DFT results

tetragonal Ti2MoSi2 (P4/mbm, tetragonal) by DFT-r2SCAN => 11 component of the elastic stiffness tensor in Voigt notation 341 GPa, 12 component of the elastic stiffness tensor in Voigt notation 153 GPa, 13 component of the elastic stiffness tensor in Voigt notation 108 GPa, 33 component of the elastic stiffness tensor in Voigt notation 253 GPa, 44 component of the elastic stiffness tensor in Voigt notation 139 GPa, 66 component of the elastic stiffness tensor in Voigt notation 127 GPa
tetragonal Ti2CuAg (P4mm, tetragonal) by DFT-r2SCAN => E_form -0.1 eV atom⁻¹
CsRb2CrCl8 (P2/m) by DFT-HSE06 => theoretical band-gap energy 0.0 eV
monoclinic Tl2Ni(SeO3)2 (C2/m, monoclinic) by r2SCAN+U+rVV10 => hole effective mass at 19° from the a* axis 1.9 m0, hole effective mass along b 3.2 m0, hole effective mass at 19 degrees from the crystallographic c direction 12 m0
BaS2 (I4/mcm) by r2SCAN+rVV10 => energy separation between the two highest valence bands 0.84 eV
monoclinic MgCo2V2O8 (C2/m, monoclinic) by r2SCAN+U => 46 component of the elastic stiffness tensor in Voigt notation 5.2 GPa
tetragonal Rb2CaCuBr6 (P4/mmm, tetragonal) by DFT-HSE06 => max abs(m) in Cu atomic spheres 0.59 μ_B
LiV(HPO4)2 (P21212) by r2SCAN+U => hole effective mass along the c axis 2.2 m0, hole effective mass along b 4.1 m0, hole eff. mass (a direction) 4.8 m0
CaSnBi (Cmcm) by r2SCAN+rVV10 => volume-normalised absorption cross-section of a small spherical particle in water over 400–700 nm 18 μm²/μm³, volume-normalised absorption cross-section of a small spherical particle in water over 700–1350 nm 4.3 μm²/μm³
hexagonal Hf3Nb2Ge3 (P6_3/mcm, hexagonal) by DFT-r2SCAN => electron occupation of the 5d subshell per hafnium atom 3.1, occupied Hf 5d band center relative to the Fermi level -2.45 eV, electron occupation of the 4d subshell per niobium atom 4.3, occupied Nb 4d band center relative to the Fermi level -2.50 eV, electron occupation of the 4s subshell per germanium atom 1.2, occupied Ge 4s band center relative to the Fermi level -9.64 eV
Sr2Au4GaSi3 (P-4m2) by DFT-r2SCAN => volume-normalised absorption cross-section of a small spherical particle in water over 400–700 nm 23 μm²/μm³, volume-normalised absorption cross-section of a small spherical particle in water over 700–1350 nm 6.7 μm²/μm³
orthorhombic La2Zn3Sn3 (Pmmm, orthorhombic) by DFT-r2SCAN => electron occupation of the 5d subshell per lanthanum atom 2.8, occupied La 5d band center relative to the Fermi level -2.19 eV, electron occupation of the 4f subshell per lanthanum atom 0.2, occupied La 4f band center relative to the Fermi level -1.27 eV, electron occupation of the 3d subshell per zinc atom 10, occupied Zn 3d band center relative to the Fermi level -7.29 eV